First-principles data

1. BiTaO4 [P-1]: r²SCAN r2SCAN-calculated ε_inf 5.61